compound  space group  system  theory  remark  ΔE_sub [eV]
IrPS3Se  P-1  Bi substituting for Se, 1 in 6  TM  doubtful: it includes the strain energy of another functional's geometry  1.5
lanthanum aluminum silicide (La₂AlSi)  Pmc2₁, #26  As substitutional on Si (As_Si), on 1 of 8 sublattice sites  GAM  doubtful: it includes the strain energy of another functional's geometry  -1.0
BaSc2O4  I41/amd  Lu substituting for Sc, 1 in 8  DFT (LDA)  doubtful: it includes the strain energy of another functional's geometry  0.0
3R-CuInO₂  -  Be substitutional on In (Be_In), on 1 of 7 sublattice sites  DFT-PBEsol  -  -0.1
SrYF5  C2/c  H substituting for F (2-fold site), 1 in 20  DFT-r2SCAN  -  5.3
Cu₅Si₂S₇  P1, #1  Zn substitutional on Si (Zn_Si), on 1 of 4 sublattice sites  PET-OMAD-S (machine-learned potential)  -  0.9
Ag₄CdGe₂S₇  Cc, #9  Pb substitutional on Ge (Pb_Ge) (site 2 of 2), on 1 of 4 sublattice sites  DFT-HSE06  doubtful: it includes the strain energy of another functional's geometry  1.1
ordered Sc₀.₅Al₀.₅N  Pmc2₁, #26  Ge substitutional on Al (Ge_Al), on 1 of 8 sublattice sites  DFT-r2SCAN  doubtful: it includes the strain energy of another functional's geometry  4.1
lead tin telluride (Pb₅SnTe₆)  P2/m, #10  Sb substitutional on Te (Sb_Te) (site 2 of 4), on 1 of 12 sublattice sites  DFT-r2SCAN  -  1.2
calcium ruthenium oxide (Ca₂Ru₂O₇)  I4₁/amd, #141  F substitutional on O (F_O) (next to 2 Ru), on 1 of 28 sublattice sites  DFT-r2SCAN  -  -1.9
intermetallic LuPdSn  P31m, #157  Sc substitutional on Lu (Sc_Lu), on 1 of 9 sublattice sites  BEEF-vdW  doubtful: it includes the strain energy of another functional's geometry  0.2
alpha-TiAu  -  Re substitutional on Au (Re_Au), on 1 of 16 sublattice sites  WC  doubtful: it includes the strain energy of another functional's geometry  1.8
ordered Ga₀.₇₅Al₀.₂₅P₀.₂₅Sb₀.₇₅  Amm2, #38  Se substitutional on Sb (Se_Sb) (next to 4 Ga), on 1 of 12 sublattice sites  DFT-HSE06  doubtful: it includes the strain energy of another functional's geometry  0.0
intermetallic TaNbMoMn  P4mm, #99  Cr substitutional on Mn (Cr_Mn), on 1 of 8 sublattice sites  mBEEF  doubtful: it includes the strain energy of another functional's geometry  0.3
intermetallic Sr₆PtNi  P3̄1c, #163  Ir substitutional on Pt (Ir_Pt), on 1 of 4 sublattice sites  DFT-PBEsol  -  1.5
In2GaAlAs4  P3m1  Mg substituting for In (site 1 of 2), 1 in 8  PBEsol+D3(BJ)  doubtful: it includes the strain energy of another functional's geometry  -0.1
ZrNiSi2  Cmcm  Al substituting for Ni, 1 in 8  DFT-HSE06  -  3.6
barium cobalt silicide (BaCoSi₂)  Pmmn, #59  Y substitutional on Ba (Y_Ba), on 1 of 8 sublattice sites  r2SCAN+SOC  -  -0.2
cubic Cu₃N  -  Ir substitutional on Cu (Ir_Cu), on 1 of 24 sublattice sites  DFT-PBEsol  doubtful  1.7
ordered Ta₀.₅Nb₀.₅W₂  P3̄m1, #164  Zr substitutional on Ta (Zr_Ta), on 1 of 6 sublattice sites  DFT-HSE06  -  1.0
aluminum germanide (Al₈Ge)  I4/mmm, #139  Ga substitutional on Al (Ga_Al) (next to 11 Al and 1 Ge), on 1 of 24 sublattice sites  PET-OMat-S (machine-learned potential)  -  0.1
Cu₂ZnSiSe₂Te₂  C2, #5  As substitutional on Te (As_Te), on 1 of 12 sublattice sites  DFT (LDA)  doubtful: it includes the strain energy of another functional's geometry  0.5
intermetallic Ni₂AgCuIn₈  P422, #89  Au substitutional on Ni (Au_Ni) (site 2 of 2), on 1 of 4 sublattice sites  DFT-PBEsol  -  -0.1
Pa  I4/mmm  Zr substituting for Pa, 1 in 32  DFT-r2SCAN  -  0.3
intermetallic FePt₅  C2/m, #12  Ni substitutional on Pt (Ni_Pt) (site 2 of 3), on 1 of 40 sublattice sites  DFT-r2SCAN  doubtful  0.1
Ba2Sr2Ca3  R-3m  Hf substituting for Ca (next to 3 Ba, 1 Ca and 4 Sr), 1 in 12  DFT-r2SCAN  -  2.5
SnGe3S2Te2  Pm  P substituting for S (5-fold site), 1 in 8  DFT-r2SCAN  -  1.1
NbW6Mo  P4/mmm  Ta substituting for Nb, 1 in 4  r2SCAN+SOC  doubtful: it includes the strain energy of another functional's geometry  -0.2
ordered GeS₀.₂₅Se₀.₇₅  Pm, #6  Cl substitutional on S (Cl_S) (site 1 of 2), on 1 of 4 sublattice sites  rVV10  -  0.2
In₇As₅Sb₂  C2/m, #12  Se substitutional on Sb (Se_Sb), on 1 of 4 sublattice sites  rev-vdW-DF2  doubtful: it includes the strain energy of another functional's geometry  -1.3
intermetallic YV₆Sn₆  P6/mmm, #191  Sb substitutional on Sn (Sb_Sn) (6-fold site), on 1 of 18 sublattice sites  vdW-DF2  doubtful: it includes the strain energy of another functional's geometry  -0.1
intermetallic La₃Ir₈In  Cm, #8  Au substitutional on Ir (Au_Ir) (site 2 of 4), on 1 of 24 sublattice sites  DFT-PBEsol  -  -0.3